Relaxed structures from a DFT study of interstitial C near the interface of Al2O3 on 4H-SiC(0001)

They can include metastable forms and reference structures, such as a clean host or a free molecule. Learned potentials proposed many of the starting structures, and made any amorphous part.

A periodic cell (Al50C76H4O81Si75, charge -2), relaxed in HSE06:
286
Lattice="11.0974 0 0 -0.4268 11.0892 0 0.2194 0.2714 24.2736" pbc="T T T"
C 8.158 0.814 0.139
C 7.297 3.773 0.2
C 4.283 4.487 0.225
C 6.458 6.691 0.223
C 0.41 8.221 0.214
C 5.562 9.666 0.222
C 0.012 0.169 0.288
C 10.301 3.129 0.261
C 3.412 7.59 0.337
C 8.658 8.956 0.264
C 2.601 10.55 0.305
C 5.167 1.566 0.354
C 2.218 2.389 0.376
C 1.262 5.278 0.384
C 9.437 6.013 0.438
Si 6.473 0.301 0.817
Si 8.588 2.548 0.788
Si 4.725 6.242 0.788
Si 6.875 8.44 0.79
Si 0.853 9.95 0.813
Si 0.453 1.894 0.89
Si 5.603 3.317 0.869
Si 7.708 5.482 0.888
Si 1.678 7.056 0.876
Si 8.984 10.722 0.886
Si 3.482 1.132 1.018
Si 2.625 4.106 1
Si 9.896 7.735 0.988
Si 3.906 9.273 0.955
Si 10.686 4.782 1.072
C 6.463 0.344 2.745
C 8.591 2.565 2.731
C 4.728 6.28 2.727
C 6.899 8.481 2.721
C 0.904 9.983 2.744
C 0.492 1.862 2.791
C 5.602 3.319 2.774
C 7.724 5.514 2.787
C 1.746 7.02 2.787
C 9.873 7.751 2.848
C 3.887 9.267 2.822
C 9.012 10.71 2.779
C 3.47 1.119 2.858
C 2.61 4.082 2.857
C 10.71 4.792 2.904
Si 1.751 0.608 3.414
Si 9.868 1.351 3.392
Si 6.891 2.075 3.373
Si 3.907 2.848 3.446
Si 8.99 4.28 3.431
Si 6.014 5.049 3.393
Si 3.041 5.813 3.423
Si 8.155 7.248 3.403
Si 5.181 8.002 3.37
Si 2.177 8.75 3.407
Si 10.299 9.488 3.408
Si 7.309 10.206 3.383
Si 4.342 10.969 3.433
Si 0.909 3.565 3.468
Si 0.057 6.529 3.464
C 1.764 0.603 5.306
C 9.878 1.352 5.294
C 6.89 2.084 5.279
C 3.906 2.834 5.329
C 0.92 3.561 5.344
C 9.013 4.297 5.319
C 6.025 5.052 5.293
C 3.049 5.797 5.317
C 0.067 6.524 5.341
C 8.165 7.258 5.297
C 5.183 8.001 5.28
C 2.191 8.741 5.307
C 10.31 9.486 5.3
C 7.317 10.211 5.282
C 4.335 10.964 5.315
Si 6.472 0.359 5.909
Si 3.474 1.1 5.927
Si 0.489 1.832 5.935
Si 8.591 2.575 5.921
Si 5.621 3.325 5.918
Si 2.627 4.069 5.946
Si 10.729 4.795 5.944
Si 7.737 5.538 5.921
Si 4.756 6.285 5.928
Si 9.875 7.76 5.923
Si 6.888 8.491 5.912
Si 3.905 9.234 5.923
Si 0.916 9.969 5.931
Si 9.025 10.713 5.909
Si 1.773 7.019 5.952
C 6.475 0.36 7.786
C 3.481 1.097 7.809
C 0.503 1.828 7.817
C 8.598 2.578 7.805
C 5.63 3.329 7.802
C 2.634 4.063 7.83
C 10.74 4.793 7.824
C 7.753 5.543 7.799
C 4.763 6.283 7.814
C 1.782 7.009 7.839
C 9.883 7.759 7.799
C 6.894 8.493 7.792
C 3.912 9.237 7.818
C 0.928 9.958 7.812
C 9.034 10.711 7.793
Si 0.079 0.094 8.438
Si 8.175 0.847 8.418
Si 5.199 1.597 8.406
Si 2.214 2.334 8.445
Si 10.311 3.059 8.428
Si 7.335 3.832 8.445
Si 4.348 4.556 8.443
Si 9.46 6.037 8.441
Si 6.476 6.77 8.441
Si 8.599 8.985 8.428
Si 5.63 9.728 8.439
Si 1.349 5.284 8.475
Si 3.49 7.517 8.468
Si 0.491 8.236 8.453
Si 2.625 10.464 8.459
C 8.176 0.844 10.301
C 5.206 1.605 10.27
C 2.23 2.337 10.346
C 10.313 3.041 10.299
C 4.357 4.549 10.337
C 9.477 6.042 10.308
C 6.484 6.767 10.309
C 0.497 8.218 10.335
C 8.602 8.986 10.3
C 5.647 9.738 10.324
C 10.763 11.164 10.321
C 7.353 3.846 10.351
C 1.352 5.268 10.387
C 3.494 7.528 10.367
C 2.623 10.471 10.364
Si 6.473 0.379 10.925
Si 3.516 1.11 10.925
Si 0.508 1.812 10.893
Si 8.604 2.56 10.877
Si 5.656 3.318 10.905
Si 4.792 6.288 10.945
Si 9.873 7.76 10.945
Si 9.035 10.699 10.895
Si 2.655 4.059 10.955
Si 10.703 4.771 10.959
Si 7.791 5.598 11.009
Si 1.781 7.003 10.972
Si 6.902 8.48 10.978
Si 3.952 9.269 10.962
Si 0.922 9.914 11
H 0.548 1.772 12.364
H 4.786 6.252 12.431
O 8.509 2.475 12.528
O 10.537 4.645 12.535
O 9.101 10.732 12.524
O 6.344 0.543 12.571
O 3.688 1.201 12.593
O 5.667 3.205 12.57
O 2.829 4.019 12.629
O 7.922 5.775 12.618
O 1.832 6.97 12.607
O 9.74 7.878 12.591
O 6.925 8.342 12.571
O 4.032 9.482 12.563
O 0.849 9.672 12.637
Al 4.428 10.989 13.443
Al 4.106 2.855 13.497
Al 8.074 7.397 13.537
Al 6.978 2.259 13.654
Al 9.432 3.934 13.701
Al 10.164 9.326 13.709
Al 9.628 0.915 13.805
Al 1.892 8.293 13.838
O 10.403 2.474 14.143
Al 2.628 5.221 14.09
O 7.781 3.681 14.541
O 10.486 10.969 14.469
O 8.012 0.963 14.584
O 5.14 1.789 14.559
O 8.66 8.857 14.595
O 2.65 9.906 14.575
O 4.024 4.214 14.711
O 2.821 6.877 14.8
O 0.38 8.541 14.803
O 2.041 1.495 14.909
Al 1.111 10.891 14.897
O 1.293 4.362 14.969
Al 0.746 2.627 15.132
O 9.821 5.024 15.119
O 5.154 10.492 15.103
O 7.725 6.706 15.207
Al 7.997 5.02 15.721
Al 6.737 11.12 15.766
Al 0.202 5.342 16.009
Al 3.822 9.488 15.95
Al 4.78 1.185 16.209
Al 8.2 8.301 16.224
Al 4.483 4.151 16.411
O 4.68 7.998 16.502
Al 3.015 6.999 16.639
O 0.622 10.48 16.631
O 10.988 2.186 16.677
O 6.255 4.203 16.708
O 1.02 6.717 16.709
Al 0.4 8.432 16.653
O 2.345 8.717 16.814
O 6.433 1.286 16.87
O 7.447 9.972 16.853
O 3.484 10.95 16.989
O 4.056 2.549 17.117
O 3.198 5.167 17.069
O 9.738 8.38 17.157
O 8.818 4.929 17.377
Al 0.277 0.73 17.579
O 0.357 4.497 17.585
O 7.284 7.431 17.618
Al 6.889 2.839 17.711
Al 10.056 3.417 17.775
Al 1.982 10.227 17.858
Al 5.599 7.86 18.043
O 8.564 2.478 18.085
O 1.883 0.845 18.416
Al 1.905 4.975 18.351
Al 8.425 6.324 18.393
O 9.656 11.117 18.535
Al 3.255 1.948 18.584
O 3.454 7.04 18.564
O 0.626 8.8 18.619
Al 7.179 10.292 18.633
O 5.563 9.569 18.723
Al 9.912 8.847 19.024
O 2.356 3.379 19.197
O 10.629 2.557 19.315
O 6.112 3.351 19.312
C 4.783 6.649 19.329
O 2.807 9.633 19.301
Al 9.212 1.34 19.442
O 9.693 7.03 19.39
Al 2.04 7.895 19.385
O 4.569 1.076 19.541
O 7.383 0.765 19.559
O 8.153 9.213 19.584
Al 4.311 10.375 19.628
O 1.475 6.1 19.651
Al 6.041 5.106 19.83
O 7.724 5.578 19.808
Al 0.995 2.802 20.222
Al 5.97 1.973 20.434
O 10.152 9.449 20.916
Al 9.311 6.272 20.956
O 1.599 1.356 21.105
O 2.56 7.846 21.119
O 9.666 0.895 21.17
Al 4.146 6.984 21.161
O 0.664 4.133 21.292
Al 1.459 5.862 21.447
Al 8.421 9.157 21.388
O 4.35 10.09 21.374
O 4.501 2.577 21.62
Al -0.178 11.117 21.59
O 3.328 5.467 21.744
O 10.943 6.876 21.729
O 7.264 2.273 21.776
O 6.25 5.044 21.829
O 8.181 7.379 21.768
O 5.577 7.806 21.896
O 9.182 4.692 21.985
O 1.081 9.825 22.007
O 7.141 10.292 21.986
Al 3.063 1.531 22.143
Al 2.769 9.436 22.117
Al 8.321 0.847 22.376
Al 7.584 3.929 22.469
Al 6.752 6.711 22.543
Al -0.104 8.536 22.497
Al 5.584 9.518 22.542
Al 4.062 4.12 22.629
Al 10.793 4.24 22.764
O 9.318 9.207 23.134
O 2.94 11.13 23.119
O 11.138 0.687 23.185
O 2.682 2.889 23.212
O 1.122 5.35 23.269
O 3.61 8.362 23.255
H 5.359 1.831 23.535
H 9.723 6.328 23.623

A periodic cell (Al50C76H4O81Si75, charge -2), relaxed in HSE06:
286
Lattice="11.0974 0 0 -0.4268 11.0892 0 0.2194 0.2714 24.2736" pbc="T T T"
C 8.167 0.798 0.139
C 7.312 3.756 0.223
C 4.293 4.474 0.218
C 6.459 6.686 0.196
C 0.422 8.216 0.196
C 5.577 9.655 0.222
C 0.018 0.163 0.29
C 10.316 3.122 0.256
C 3.439 7.589 0.327
C 8.668 8.944 0.253
C 2.61 10.546 0.301
C 5.177 1.555 0.353
C 2.224 2.382 0.378
C 1.274 5.276 0.381
C 9.446 6.005 0.429
Si 6.482 0.286 0.814
Si 8.606 2.532 0.793
Si 4.734 6.231 0.774
Si 6.883 8.434 0.78
Si 0.862 9.946 0.805
Si 0.462 1.887 0.892
Si 5.61 3.304 0.87
Si 7.716 5.476 0.877
Si 1.695 7.055 0.853
Si 8.992 10.71 0.884
Si 3.49 1.126 1.014
Si 2.634 4.1 0.997
Si 9.908 7.727 0.975
Si 3.918 9.273 0.951
Si 10.697 4.776 1.065
C 6.47 0.337 2.744
C 8.602 2.554 2.733
C 4.736 6.274 2.717
C 6.908 8.471 2.715
C 0.91 9.977 2.737
C 0.498 1.855 2.792
C 5.608 3.312 2.774
C 7.729 5.51 2.777
C 1.76 7.017 2.771
C 9.883 7.745 2.837
C 3.894 9.265 2.82
C 9.018 10.701 2.778
C 3.477 1.113 2.856
C 2.617 4.075 2.854
C 10.718 4.786 2.898
Si 1.757 0.602 3.41
Si 9.876 1.342 3.392
Si 6.897 2.067 3.369
Si 3.913 2.842 3.443
Si 8.996 4.275 3.423
Si 6.02 5.043 3.386
Si 3.049 5.808 3.413
Si 8.163 7.242 3.395
Si 5.187 7.997 3.362
Si 2.185 8.746 3.399
Si 10.307 9.481 3.402
Si 7.315 10.197 3.379
Si 4.348 10.965 3.431
Si 0.915 3.559 3.464
Si 0.068 6.524 3.451
C 1.768 0.598 5.304
C 9.882 1.346 5.293
C 6.894 2.079 5.277
C 3.909 2.829 5.327
C 0.923 3.556 5.34
C 9.016 4.292 5.312
C 6.029 5.047 5.286
C 3.053 5.792 5.309
C 0.072 6.519 5.331
C 8.17 7.253 5.29
C 5.187 7.996 5.273
C 2.194 8.736 5.301
C 10.314 9.481 5.295
C 7.32 10.205 5.279
C 4.338 10.96 5.314
Si 6.475 0.354 5.906
Si 3.477 1.096 5.924
Si 0.493 1.827 5.931
Si 8.594 2.569 5.916
Si 5.625 3.32 5.913
Si 2.63 4.064 5.939
Si 10.732 4.79 5.936
Si 7.74 5.533 5.913
Si 4.76 6.28 5.919
Si 1.776 7.014 5.942
Si 9.879 7.754 5.915
Si 6.891 8.485 5.906
Si 3.908 9.229 5.917
Si 0.92 9.964 5.926
Si 9.028 10.706 5.905
C 6.474 0.356 7.784
C 3.481 1.095 7.807
C 0.504 1.824 7.816
C 8.598 2.573 7.801
C 5.631 3.325 7.798
C 2.634 4.058 7.825
C 10.74 4.788 7.818
C 7.754 5.539 7.793
C 4.764 6.279 7.807
C 1.781 7.004 7.829
C 9.883 7.754 7.791
C 6.894 8.488 7.787
C 3.911 9.233 7.814
C 0.928 9.955 7.808
C 9.033 10.708 7.79
Si 8.174 0.844 8.416
Si 5.198 1.593 8.404
Si 2.214 2.33 8.443
Si 10.31 3.055 8.424
Si 7.337 3.828 8.439
Si 4.348 4.553 8.435
Si 9.459 6.034 8.433
Si 6.476 6.765 8.435
Si 0.49 8.231 8.441
Si 8.598 8.98 8.421
Si 5.629 9.723 8.434
Si -0.349 11.18 8.433
Si 1.348 5.279 8.465
Si 3.489 7.511 8.458
Si 2.625 10.462 8.455
C 8.169 0.841 10.3
C 5.203 1.605 10.269
C 2.227 2.335 10.349
C 10.307 3.037 10.297
C 7.352 3.844 10.345
C 4.353 4.547 10.327
C 9.474 6.04 10.302
C 6.482 6.763 10.306
C 0.493 8.213 10.322
C 8.598 8.983 10.293
C 5.64 9.733 10.322
C 10.757 11.162 10.316
C 1.348 5.262 10.376
C 3.487 7.52 10.356
C 2.621 10.472 10.364
Si 6.465 0.375 10.924
Si 3.515 1.114 10.933
Si 0.503 1.809 10.892
Si 8.597 2.557 10.879
Si 5.654 3.321 10.894
Si 2.653 4.06 10.948
Si 4.788 6.285 10.937
Si 9.87 7.758 10.938
Si 3.943 9.257 10.949
Si 9.028 10.696 10.889
Si 10.701 4.769 10.95
Si 7.79 5.595 11.005
Si 1.773 6.996 10.958
Si 6.899 8.476 10.973
Si 0.916 9.909 10.985
H 0.536 1.767 12.364
H 4.779 6.251 12.423
O 8.497 2.472 12.533
O 10.541 4.648 12.528
O 9.085 10.734 12.52
O 6.316 0.528 12.568
O 3.694 1.214 12.608
O 5.666 3.232 12.558
O 2.828 4.035 12.625
O 7.929 5.77 12.617
O 1.81 6.96 12.594
O 9.734 7.882 12.582
O 6.92 8.337 12.567
O 4.004 9.45 12.558
O 0.836 9.657 12.618
Al 4.393 10.968 13.403
Al 4.12 2.912 13.507
Al 8.072 7.397 13.533
Al 6.95 2.292 13.683
Al 9.421 3.96 13.694
Al 10.143 9.344 13.697
Al 9.602 0.943 13.786
Al 1.857 8.321 13.803
O 10.385 2.497 14.148
Al 2.594 5.257 14.065
O 7.774 3.705 14.545
O 2.608 9.951 14.542
O 10.461 10.993 14.453
O 7.993 0.979 14.581
O 5.182 1.918 14.588
O 8.66 8.844 14.591
O 3.994 4.275 14.728
O 2.79 6.909 14.768
O 0.361 8.575 14.797
O 2.016 1.511 14.93
Al 1.072 10.915 14.916
O 1.282 4.381 14.973
Al 0.726 2.648 15.139
O 9.81 5.059 15.101
O 5.092 10.593 15.092
O 7.695 6.718 15.212
Al 7.993 5.037 15.722
Al 6.716 11.137 15.76
Al 3.752 9.576 15.914
Al 0.185 5.365 16.004
Al 4.773 1.224 16.192
Al 8.174 8.292 16.216
O 4.649 8.102 16.35
Al 4.474 4.195 16.428
Al 2.999 7.056 16.582
Al 0.369 8.437 16.649
O 0.564 10.479 16.642
O 10.971 2.209 16.686
O 6.245 4.221 16.736
O 1.008 6.745 16.667
O 2.33 8.75 16.801
O 7.443 9.955 16.804
O 6.426 1.291 16.88
O 3.414 11.017 16.977
O 4.042 2.583 17.122
O 3.235 5.281 17.128
O 9.704 8.332 17.176
O 8.825 4.96 17.361
Al 0.215 0.736 17.583
O 0.36 4.517 17.583
O 7.187 7.402 17.643
Al 6.879 2.838 17.711
Al 10.052 3.44 17.786
Al 5.52 8.02 17.905
Al 1.925 10.215 17.884
O 8.553 2.522 18.1
Al 1.926 4.925 18.344
O 1.824 0.822 18.443
Al 8.406 6.337 18.388
O 9.526 11.17 18.481
Al 3.241 1.897 18.563
O 0.646 8.783 18.617
O 5.618 9.689 18.636
Al 7.284 10.327 18.607
C 4.152 7.213 18.989
Al 9.944 8.756 19.059
O 2.347 3.339 19.168
O 10.617 2.575 19.333
O 6.16 3.28 19.343
O 2.83 9.611 19.278
O 9.709 6.978 19.391
Al 2.184 7.859 19.375
O 4.559 1.046 19.543
Al 9.187 1.387 19.466
O 7.398 0.769 19.585
O 4.764 5.803 19.564
O 1.61 6.101 19.604
O 8.172 9.169 19.563
Al 4.341 10.343 19.618
O 7.802 5.52 19.816
Al 6.2 4.93 19.998
Al 0.998 2.806 20.226
Al 5.981 1.901 20.446
Al 4.096 6.912 20.936
O 10.154 9.415 20.904
Al 9.313 6.222 20.96
O 1.587 1.361 21.114
O 9.659 0.862 21.172
O 2.443 7.785 21.226
O 0.689 4.166 21.266
Al 1.493 5.922 21.446
Al 8.41 9.118 21.377
O 4.335 10.042 21.356
O 4.5 2.558 21.623
Al -0.185 11.118 21.599
O 3.329 5.461 21.747
O 10.927 6.849 21.717
O 7.268 2.223 21.803
O 8.165 7.339 21.753
O 5.521 7.684 21.766
O 6.328 4.959 21.858
O 9.206 4.645 21.999
O 1.072 9.844 22.01
O 7.108 10.218 21.983
Al 3.062 1.519 22.142
Al 2.752 9.408 22.11
Al 8.305 0.778 22.38
Al 7.638 3.858 22.524
Al 6.722 6.674 22.514
Al -0.098 8.521 22.47
Al 5.515 9.405 22.548
Al 4.033 4.107 22.627
Al 10.833 4.238 22.754
O 9.321 9.19 23.119
O 2.947 11.123 23.116
O 11.126 0.685 23.192
O 2.67 2.879 23.211
O 1.137 5.356 23.266
O 3.728 8.474 23.278
H 5.366 1.823 23.535
H 9.733 6.319 23.615

A periodic cell (Al50C75H4O81Si75), relaxed in r2SCAN:
285
Lattice="11.0974 0 0 -0.4268 11.0892 0 0.2194 0.2714 24.2736" pbc="T T T"
C 8.177 0.82 0.108
C 10.329 3.124 0.217
C 7.316 3.781 0.202
C 4.28 4.475 0.175
C 6.477 6.703 0.217
C 0.435 8.233 0.202
C 8.683 8.973 0.241
C 5.564 9.662 0.205
C 0.08 0.155 0.329
C 5.174 1.551 0.313
C 2.229 2.354 0.365
C 1.284 5.277 0.377
C 9.451 6.02 0.425
C 3.427 7.563 0.353
C 2.596 10.496 0.41
Si 6.479 0.299 0.796
Si 8.598 2.552 0.776
Si 5.606 3.305 0.831
Si 4.735 6.221 0.775
Si 6.885 8.445 0.782
Si 8.997 10.728 0.842
Si 0.45 1.907 0.928
Si 7.718 5.484 0.893
Si 1.697 7.046 0.893
Si 0.869 9.913 0.925
Si 3.518 1.107 1.022
Si 2.643 4.093 0.979
Si 9.904 7.739 0.978
Si 3.928 9.238 0.979
Si 10.698 4.782 1.056
C 6.46 0.329 2.727
C 8.592 2.55 2.721
C 4.729 6.255 2.719
C 6.9 8.47 2.713
C 9.022 10.703 2.749
C 0.488 1.847 2.803
C 5.596 3.3 2.75
C 2.606 4.056 2.838
C 7.721 5.501 2.786
C 1.736 7 2.795
C 9.867 7.739 2.838
C 3.887 9.237 2.835
C 0.895 9.952 2.804
C 3.468 1.1 2.859
C 10.706 4.774 2.887
Si 1.749 0.59 3.435
Si 9.856 1.335 3.4
Si 6.882 2.058 3.365
Si 3.905 2.829 3.446
Si 8.982 4.263 3.431
Si 6.009 5.022 3.392
Si 3.037 5.787 3.421
Si 8.147 7.231 3.406
Si 5.182 7.973 3.377
Si 2.176 8.718 3.436
Si 10.28 9.468 3.429
Si 7.308 10.193 3.373
Si 4.341 10.946 3.437
Si 0.904 3.553 3.473
Si 0.044 6.51 3.467
C 1.743 0.575 5.32
C 9.854 1.322 5.302
C 6.867 2.052 5.279
C 3.887 2.805 5.33
C 0.898 3.536 5.348
C 8.991 4.265 5.322
C 6.007 5.015 5.294
C 3.027 5.763 5.317
C 0.037 6.494 5.344
C 8.142 7.227 5.303
C 5.166 7.964 5.285
C 2.169 8.706 5.322
C 10.277 9.457 5.315
C 7.296 10.182 5.279
C 4.314 10.931 5.319
Si 6.448 0.326 5.92
Si 3.455 1.071 5.936
Si 0.464 1.805 5.944
Si 8.562 2.543 5.934
Si 5.598 3.29 5.93
Si 7.712 5.502 5.934
Si 4.736 6.244 5.933
Si 9.845 7.727 5.938
Si 6.865 8.459 5.922
Si 3.884 9.196 5.928
Si 0.889 9.935 5.941
Si 8.994 10.683 5.925
Si 2.606 4.034 5.954
Si 10.7 4.763 5.955
Si 1.744 6.981 5.956
C 6.431 0.311 7.805
C 3.446 1.058 7.816
C 0.462 1.792 7.826
C 8.552 2.534 7.825
C 5.593 3.281 7.82
C 2.599 4.016 7.841
C 10.695 4.752 7.839
C 7.714 5.497 7.822
C 4.727 6.231 7.822
C 1.733 6.96 7.84
C 9.84 7.719 7.816
C 6.853 8.45 7.81
C 3.869 9.184 7.818
C 0.885 9.915 7.822
C 8.987 10.672 7.811
Si 8.124 0.803 8.445
Si 5.159 1.552 8.434
Si 10.264 3.016 8.444
Si 8.555 8.943 8.447
Si 2.588 10.421 8.447
Si 10.704 11.146 8.437
Si 2.174 2.286 8.458
Si 7.287 3.784 8.478
Si 4.311 4.502 8.465
Si 1.308 5.232 8.477
Si 9.415 6 8.462
Si 6.433 6.722 8.458
Si 3.442 7.455 8.455
Si 0.445 8.187 8.463
Si 5.574 9.675 8.453
C 8.101 0.785 10.342
C 5.153 1.547 10.304
C 10.249 2.992 10.321
C 9.42 6.008 10.341
C 6.427 6.711 10.341
C 3.421 7.435 10.345
C 8.539 8.941 10.331
C 2.578 10.416 10.344
C 10.703 11.123 10.317
C 2.177 2.275 10.368
C 7.289 3.789 10.407
C 4.306 4.481 10.367
C 1.298 5.2 10.384
C 0.439 8.164 10.365
C 5.551 9.659 10.352
Si 0.451 1.766 10.903
Si 8.541 2.503 10.917
Si 3.84 9.154 10.937
Si 0.879 9.885 10.949
Si 8.978 10.659 10.903
Si 6.384 0.293 10.966
Si 3.466 1.046 10.95
Si 5.586 3.247 10.99
Si 2.601 3.994 10.976
Si 10.655 4.727 10.96
Si 7.735 5.54 11.031
Si 4.728 6.22 10.957
Si 1.718 6.918 10.971
Si 9.811 7.728 10.994
Si 6.826 8.433 10.986
H 0.46 1.716 12.38
O 10.506 4.656 12.541
H 4.695 6.208 12.45
O 9.089 10.722 12.543
O 6.192 0.317 12.602
O 3.612 1.074 12.623
O 8.476 2.411 12.581
O 1.787 6.875 12.627
O 6.833 8.323 12.596
O 3.71 9.216 12.579
O 0.847 9.688 12.596
O 5.558 3.098 12.654
O 2.739 3.973 12.65
O 7.89 5.734 12.659
O 9.642 7.925 12.676
Al 8.006 7.381 13.502
Al 4.247 10.766 13.461
Al 9.595 1.063 13.732
Al 3.89 2.724 13.666
Al 9.348 4.023 13.696
Al 1.979 8.456 13.659
Al 10.159 9.476 13.663
Al 6.863 2.236 13.799
Al 2.587 5.361 13.941
O 10.355 2.602 14.188
O 10.528 11.133 14.393
O 7.977 0.892 14.544
O 7.729 3.694 14.585
O 8.381 9.161 14.634
O 2.716 10.127 14.568
O 5.131 1.746 14.67
O 2.123 1.761 14.723
O 3.928 4.284 14.742
O 2.906 7.037 14.694
O 0.387 8.68 14.73
Al 1.166 11.12 14.817
O 1.264 4.555 14.948
O 5.259 10.106 14.895
Al 0.755 2.815 15.062
O 9.741 5.164 15.066
Al 7.04 10.395 15.072
O 7.716 6.819 15.211
Al 7.917 5.076 15.731
Al 0.12 5.483 15.956
Al 3.928 9.505 15.976
Al 8.117 8.305 16.282
Al 4.949 1.331 16.378
Al 4.473 4.316 16.415
Al 2.862 7.098 16.453
O 0.705 10.688 16.55
O 0.981 6.864 16.591
Al 0.388 8.595 16.552
O 11.109 2.334 16.656
O 6.268 4.384 16.7
O 2.339 8.824 16.748
O 4.555 7.926 16.815
O 7.253 9.887 16.789
O 3.645 10.994 16.96
O 6.467 1.422 17.128
O 4.053 2.715 17.147
O 9.71 8.488 17.055
O 3.268 5.463 17.214
O 8.857 4.989 17.329
Al 0.368 0.891 17.595
O 0.341 4.676 17.591
Al 6.958 2.98 17.717
O 7.269 7.353 17.703
Al 10.103 3.497 17.753
Al 2.07 10.374 17.757
O 8.63 2.58 18.106
Al 5.636 7.814 18.217
Al 1.902 5.064 18.332
O 2.004 0.962 18.389
Al 8.589 6.376 18.373
O 0.558 9.032 18.538
Al 7.011 10.455 18.5
O 9.764 11.175 18.529
Al 3.338 2.1 18.648
Al 9.839 9.099 18.9
O 5.517 9.514 18.881
O 2.369 3.511 19.198
O 2.823 9.68 19.218
O 10.699 2.576 19.256
O 6.231 3.542 19.302
O 9.774 7.231 19.34
Al 9.214 1.393 19.42
O 8.087 9.378 19.446
O 1.727 6.378 19.511
O 7.421 0.838 19.588
O 4.624 1.185 19.555
O 5.239 6.558 19.566
Al 1.752 8.242 19.589
Al 4.286 10.486 19.695
O 8.054 5.554 19.819
Al 6.378 5.168 20.003
Al 1.02 2.868 20.187
Al 6.004 2.163 20.455
O 10.091 9.531 20.819
Al 9.412 6.371 20.901
O 1.423 1.343 21.015
O 2.771 7.937 21.022
Al 4.269 6.992 21.109
O 9.688 0.95 21.201
O 0.716 4.265 21.192
Al 8.376 9.246 21.25
Al 1.581 5.933 21.396
O 4.333 10.17 21.426
Al 10.817 11.091 21.41
O 4.835 2.951 21.541
O 3.414 5.507 21.629
O 0.003 6.989 21.614
O 7.416 2.397 21.74
O 8.253 7.489 21.699
O 1.12 9.749 21.732
O 6.481 5.225 21.825
O 5.634 7.895 21.846
O 9.291 4.815 22.021
O 7.147 10.362 21.952
Al 2.815 9.437 22.166
Al 8.291 0.923 22.345
Al 7.691 4.013 22.497
Al -0.071 8.58 22.507
Al 5.618 9.604 22.519
Al 2.147 1.233 22.62
Al 4.048 4.082 22.565
Al 6.851 6.848 22.554
Al 10.871 4.3 22.73
O 0.513 0.663 23.145
O 2.658 2.835 23.126
O 9.376 9.308 23.083
O 1.196 5.386 23.218
O 3.559 8.243 23.238
O 2.798 11.025 23.194
H 5.299 1.818 23.492
H 9.71 6.327 23.61
